Y8CTe3S3 [#166], Se at the S position, substitution level 1/6
functional: GAM
remark: doubtful: it includes the strain energy of another functional's geometry
substitution energy E_sub: 0.69 eV

Rb2KTlI4 [#10], neutral vacancy on the I sublattice (next to 1 K, 3 Rb and 2 Tl), 32-atom supercell
functional: r2SCAN+D3(BJ)
total spin magnetic moment of the cell: 1 Bohr magnetons
maximum spin magnetic moment on a single atom: 0.163 Bohr magnetons